trigonal TiInN₂ (P3)
functional: DFT (r2SCAN)
density: 6.11 g/cm3
energy relative to competing phases: 111 meV per atom
energy of cohesion: 5.09 eV/atom
total DOS at the Fermi energy: 0.19 per eV per atom

orthorhombic Fe₂MgSe₄ (P222)
functional: r2SCAN+rVV10
density: 4.17 g/cm3
energy of cohesion: 3.81 eV/atom

rhombohedral AlFeGe₂ (R3̄m)
functional: DFT (r2SCAN)
density: 5.28 g/cm3
energy relative to competing phases: 99 meV per atom
energy of cohesion: 4.03 eV/atom
total DOS at the Fermi energy: 0.24 per eV per atom

orthorhombic AlHf₆P₂ (Pnnm)
functional: r2SCAN+rVV10
density: 11.23 g/cm3
energy relative to competing phases: 37 meV per atom
energy of cohesion: 6.50 eV/atom
total DOS at the Fermi energy: 0.58 per eV per atom

tetragonal Sc₃Cu₂S₃ (I4/mmm)
functional: DFT (r2SCAN)
density: 4.41 g/cm3
energy of cohesion: 5.02 eV/atom
total DOS at the Fermi energy: 0.288 per eV per atom

Ca2SnS4 (P21/m)
functional: r2SCAN+rVV10
density: 3.37 g/cm3
energy relative to competing phases: 239 meV per atom
energy of cohesion: 4.29 eV/atom
expt.: Ca2SnS4 (orthorhombic, Pnma): density = 2.9256 g/cm³ (calculated from X-ray cell)

Ba2Y2S5 (P2/m)
functional: DFT (r2SCAN)
density: 4.03 g/cm3

PtSi3 (P-3m1)
functional: DFT (r2SCAN)
density: 6.59 g/cm3
energy relative to competing phases: 19 meV per atom
energy of cohesion: 5.25 eV/atom
total DOS at the Fermi energy: 0.16 per eV per atom

tetragonal CdHgS₂ (I4̄2d)
functional: r2SCAN+rVV10
density: 6.20 g/cm3
energy relative to competing phases: 26 meV per atom
energy of cohesion: 2.53 eV/atom

monoclinic MoCuO₃ (P2₁/m)
functional: DFT (r2SCAN)
density: 5.16 g/cm3
energy relative to competing phases: 42 meV per atom
energy of cohesion: 5.23 eV/atom
total DOS at the Fermi energy: 0.14 per eV per atom

orthorhombic SnAgCoGe₂ (Pmmn)
functional: DFT (r2SCAN)
density: 8.14 g/cm3
energy relative to competing phases: 92 meV per atom
energy of cohesion: 3.67 eV/atom
total DOS at the Fermi energy: 0.40 per eV per atom

trigonal VTi₂Ca₃N₆ (P3̄m1)
functional: DFT (r2SCAN)
density: 4.30 g/cm3
energy relative to competing phases: 111 meV per atom
energy of cohesion: 5.55 eV/atom
total DOS at the Fermi energy: 0.07 per eV per atom

triclinic Ga₃P₄ (P1), nonmagnetic calculation
functional: r2SCAN+rVV10
density: 4.03 g/cm3
energy of cohesion: 3.73 eV/atom
total DOS at the Fermi energy: 0.075 per eV per atom

triclinic WNbS₅ (P1̄)
functional: r2SCAN+rVV10
density: 5.40 g/cm3
energy relative to competing phases: 43 meV per atom
energy of cohesion: 5.27 eV/atom

orthorhombic CoMgC (Cmmm)
functional: DFT (r2SCAN)
density: 4.33 g/cm3
energy relative to competing phases: 323 meV per atom
energy of cohesion: 4.36 eV/atom
total DOS at the Fermi energy: 0.30 per eV per atom

RuRhInSb4 (P21/c)
functional: r2SCAN+rVV10
density: 8.42 g/cm3
energy relative to competing phases: 41 meV per atom
energy of cohesion: 4.09 eV/atom
total DOS at the Fermi energy: 0.14 per eV per atom

monoclinic V₂GaO₆ (Cm)
functional: r2SCAN+U
density: 3.97 g/cm3
energy relative to competing phases: 79 meV per atom

hexagonal Sr₅GeP₂ (P6₃/mmc)
functional: DFT (r2SCAN)
density: 3.48 g/cm3
energy relative to competing phases: 206 meV per atom
energy of cohesion: 3.28 eV/atom
total DOS at the Fermi energy: 0.03 per eV per atom

monoclinic VFe₄Se₅ (P2₁/c)
functional: r2SCAN+rVV10
density: 5.31 g/cm3
energy relative to competing phases: 59 meV per atom
energy of cohesion: 4.28 eV/atom
total DOS at the Fermi energy: 0.34 per eV per atom

hexagonal AgCs₃O (P6₃/mmc)
functional: DFT (r2SCAN)
density: 4.27 g/cm3
energy relative to competing phases: 28 meV per atom
energy of cohesion: 2.23 eV/atom

monoclinic FeMnCeB₆ (C2/m)
functional: DFT (r2SCAN)
density: 6.36 g/cm3
energy relative to competing phases: 5 meV per atom
energy of cohesion: 5.98 eV/atom
total DOS at the Fermi energy: 0.25 per eV per atom

orthorhombic PbSi₆ (Cmcm)
functional: DFT (r2SCAN)
density: 4.56 g/cm3
energy relative to competing phases: 251 meV per atom
energy of cohesion: 4.15 eV/atom
total DOS at the Fermi energy: 0.42 per eV per atom

orthorhombic Nb₂SeS₂ (C222₁)
functional: r2SCAN+rVV10
density: 5.72 g/cm3
energy relative to competing phases: 4 meV per atom

triclinic Zn₅B₁₂Sb₁₁ (P1), nonmagnetic calculation
functional: r2SCAN+rVV10
density: 5.85 g/cm3
energy of cohesion: 4.05 eV/atom
total DOS at the Fermi energy: 0.052 per eV per atom

SnVO2 (Pc)
functional: r2SCAN+U+rVV10
density: 5.66 g/cm3
energy relative to competing phases: 56 meV per atom
total DOS at the Fermi energy: 0.08 per eV per atom

orthorhombic Zn₃Cd₂O₅ (Cmc2₁)
functional: DFT (r2SCAN)
density: 6.69 g/cm3
energy relative to competing phases: 20 meV per atom
energy of cohesion: 3.54 eV/atom

monoclinic Zn₂NiSr₃Sb₄ (Cm)
functional: DFT (r2SCAN)
density: 5.72 g/cm3
energy relative to competing phases: 75 meV per atom
energy of cohesion: 3.07 eV/atom
total DOS at the Fermi energy: 0.31 per eV per atom

V3CoNi2Si3 (Pnma)
functional: DFT (r2SCAN)
density: 6.29 g/cm3
energy relative to competing phases: 0 meV per atom
energy of cohesion: 5.27 eV/atom
total DOS at the Fermi energy: 0.51 per eV per atom

trigonal Al₅N₄ (P3m1)
functional: DFT (r2SCAN)
density: 3.03 g/cm3
energy relative to competing phases: 151 meV per atom
energy of cohesion: 5.42 eV/atom
total DOS at the Fermi energy: 0.08 per eV per atom

BaTa5Ni3 (C2/m)
functional: DFT (r2SCAN)
density: 10.38 g/cm3
energy relative to competing phases: 26 meV per atom
energy of cohesion: 6.40 eV/atom
total DOS at the Fermi energy: 0.85 per eV per atom

tetragonal Mn₄Hf (I4/m)
functional: DFT (r2SCAN)
density: 8.36 g/cm3
energy relative to competing phases: 142 meV per atom
energy of cohesion: 3.83 eV/atom
total DOS at the Fermi energy: 0.89 per eV per atom

monoclinic Ga₂SrGe₂O₈ (P2₁/c)
functional: DFT (r2SCAN)
density: 4.33 g/cm3
energy relative to competing phases: -13 meV per atom
energy of cohesion: 5.13 eV/atom